hexafluorobutadiene adsorbed on aminated monoclinic HfO2(001), with 3.8 bridging NH2 and 3.8 bridging OH per nm², coverage 0.95 per nm², reacted: split into C4F5 (on O) and F (on Hf), 1 C-F bond opened by ωB97M-V//r2SCAN+rVV10 (remark: not checked against measurements; the surface is metastable, as it has a lower form; other products may be lower) → reactive adsorption energy from the gas (negative if exothermic) -2.25 eV
SiH3(NiPr2) adsorbed on Ge(100)-(2×1), with one OH and one H on each dimer, and every OH on the same side of the row, coverage 0.78 per nm², reacted: split into SiC6H17NO (with OH from the surface, unbound) and H (on Ge), 1 Si-H bond opened by rev-vdW-DF2//r2SCAN+rVV10 (remark: not checked against measurements; other products may be lower) → reactive adsorption energy from the gas (negative if exothermic) -1.42 eV
hexafluorobutadiene adsorbed on bare bixbyite Y2O3(111), coverage 0.52 per nm², reacted: split into 2 × F (on Y) and C4F4 (on O and Y), 2 C-F bonds opened by ωB97M-V//r2SCAN+rVV10 (remark: not checked against measurements; other products may be lower) → reactive adsorption energy from the gas (negative if exothermic) -6.71 eV